According to GGA-PBEsol, tetragonal Nb3 Pt5 (#123) has a cell volume per atom of 16 Å³ per atom.
At the MACE-MPA-0 (machine-learned potential) level, Co2Pt2Ni3 (R3m) shows a formation energy per atom of 0.0 eV atom⁻¹.
At the r²SCAN level, Li3SbO4 (I4/mmm) shows an orientationally averaged effective hole mass (harmonic average) of 1.242 m0.
At the GGA-PBEsol level, trigonal Cu1 Ir3 Ni2 (#156) shows a density of electronic states g(E) within roughly 0.2 eV on either side of the Fermi level of 1.327 states/eV per atom.